Within PBEsol, the (010) surface of strontium copper manganese telluride (SrCuMnTe3) in P21/m (8.3 Å film) is found to have a work function φ of 4.12 eV.
The (110) surface of FeRh2Al3 in P4/mmm (4.1 Å film) was studied in HISS, where its work function φ equals 4.67 eV.
Within HSEsol, the (11-20) surface of PtCu6 intermetallic in R-3 (10.2 Å film) is found to have a work function φ of 4.45 eV.
The (100) surface of CuAg2SbSe4 in I-42m (5.7 Å film) was studied in BEEF-vdW, where its work function φ equals 5.11 eV.